Simulation summary

crystal	space group	functional	result
Zn2RhZr3	P4/mmm	r2SCAN meta-GGA	shear modulus 38.6 GPa; Young's modulus 105 GPa; negative ratio of transverse to axial strain 0.37; ρ 7.76 g/cm³; bulk modulus 131 GPa; universal anisotropic index 0.52
Pd3MgLa2P4	P-4m2	r2SCAN meta-GGA	450 nm reflectance 42 %; 550 nm reflectance 43 %; 633 nm reflectance 41 %; 650 nm reflectance 40 %